DFT results

r2SCAN predicts that Ge in dilute solid solution in Ta3AlC2 in P6_3/mmc has an E_sol(Ge) of 0.22 eV, a germanium solution energy E_sol at saturation of 0.25 eV and a relaxation volume of the Ge solute of -1.3 Å3.